Calculated properties

r2SCAN+rVV10 predicts that BiBO3 (R3) has a calculated Eg^dir of 4.07 eV.